Simulation summary

2H-molybdenum(IV) telluride, Mo-site As, μi = μi(pure element) for every species
functional: hybrid DFT (HSE06)
remark: a hybrid suits this metal reservoir poorly; not checked against measurements
formation energy with Fermi level in mid gap: 3.23 eV
most stable charge with Fermi level in mid gap: 0.00 e
formation energy with Fermi level at valence band top (charge +1): 3.06 eV
formation energy with Fermi level at valence band top (charge 0): 3.23 eV
formation energy with Fermi level at valence band top (charge -1): 3.88 eV
formation energy with Fermi level at valence band top (charge -2): 4.90 eV

Cu₂Al₃ in P3̄m1, native Al interstitial
functional: r2SCAN + defect scattering theory
remark: not checked against measurements
residual resistivity in the dilute limit (averaged over directions): 7.72 μΩ cm per at.%
residual resistivity in the dilute limit (along a): 6.31 μΩ cm per at.%
residual resistivity in the dilute limit (along c): 10.6 μΩ cm per at.%

a-InGaO (In:Ga = 1:2), In atom (with a share of the trapped electrons; neighbours O at 2.20, 2.20, 2.22 and 2.40 Å; nearest metal Ga at 2.91 Å; 1.76 Å from the defect) at an O vacancy (charge 0; the missing O was bonded to 1 In and 3 Ga; nearest metals In at 1.8 Å, Ga at 1.9 Å, Ga at 2.3 Å, Ga at 2.3 Å and Ga at 3.2 Å)
functional: HSE06 ΔSCF on r2SCAN geometries
remark: not checked against measurements; a learned potential made the glass
core-level In 3d binding-energy shift (relative to its element's mean in the defect-free film): -0.25 eV

tBuNH2 adsorbed on Si(100)-(2×1), with one OH and one H on each dimer, and every OH on the same side of the row, not dissociated, surface concentration 0.85E14 cm-2
functional: r2SCAN+rVV10
net Bader charge on the adsorbate: 0.09 e
vacuum level shift on adsorption: -0.22 eV